DFT results

r2SCAN on r2SCAN+rVV10 geometries gives an O atom (in C3H7Cl2HfO; bonded to C and Hf) of the adsorbed product of the step O-HfCl3* + iPrOH → O-HfCl2(OiPr)* + HCl (earlier: HfCl4 binds at O-H and loses Cl as HCl) on hydroxylated α-cristobalite SiO$_2$(101) (single silanols, 4.9 OH/nm²) (areal coverage of 0.61 per square nanometer) (remark: the product may have lower forms) an initial-state Bader charge of O (no core hole) of -1.17 e, a QTAIM charge of O in the presence of the core hole, including the hole's charge of -0.69 e and a Bader electron gain ΔN of the adsorbate in response to core ionization (overestimates the transferred charge) of 0.14.
r²SCAN predicts that F on the O site paired with Al on the Hf site in monoclinic HfO$_2$ in P2$_1$/c (charge state 0, at the O site coordinated by 3 Hf at 2.04–2.14 Å) has an O Bader charge (mean of 2 atoms, 2.0 Å from defect centre) of -1.39 e, an O Bader charge (one atom, 2.3 Å from the defect center) of -1.43 e, a partial charge q from Bader analysis of one O atom 2.5 Å away from the defect center, the lower in signed value of 2 types there of -1.44 e, a Bader charge on a single O atom at 2.5 Å from the defect centre, the higher of 2 distinct values there of -1.30 e, a Hf Bader charge (one atom, 3.0 Å from the defect center) of 2.65 e and an O Bader charge (one atom, 3.0 Å from the defect center) of -1.44 e.
r²SCAN predicts that P on the Al site in corundum (Al$_2$O$_3$) (in the q = -2 charge state) has an O Bader charge (one atom, 4.7 Å from the defect center) of -1.67 e.
r²SCAN gives N in an interstitial position in m-ZrO$_2$ (in the q = +3 charge state) an O Bader charge (mean of 2 atoms, 1.3 Å from defect centre) of -0.74 e, an O Bader charge (one atom, 2.4 Å from the defect center) of -1.32 e, a Zr Bader charge (one atom, 2.5 Å from the defect center) of 2.67 e, an O Bader charge (mean of 2 atoms, 2.5 Å from defect centre) of -1.28 e, a Zr Bader charge (one atom, 2.7 Å from the defect center) of 2.60 e and an O Bader charge (one atom, 2.7 Å from the defect center) of -1.36 e.
r²SCAN gives Ge on the Hf site in zircon-type HfSiO$_4$ (charge -2, atom: O with 1 Si at 1.60 Å and 1 Hf at 2.12 Å, 2.2 Å from the defect) a ground-state partial charge on oxygen from Bader analysis of -1.49 e and a Δq$_{Bader}$(O) relative to the pristine bulk of 0.00 e.
r²SCAN predicts that N on O's site next to W on In's site in InGaZnO4 in P2/m (Ga and Zn ordered in rows, charge +2, on the In site with 6 O at 2.17 to 2.23 Å and the O site with 1 Ga at 1.94 Å and 3 In at 2.21 to 2.23 Å) has an O Bader charge (one atom, 3.3 Å from the defect center) of -1.27 e, an O Bader charge (mean of 2 atoms, 3.4 Å from defect centre) of -1.27 e, an In Bader charge (mean of 2 atoms, 3.5 Å from defect centre) of 1.95 e and an O Bader charge (mean of 2 atoms, 3.6 Å from defect centre) of -1.30 e.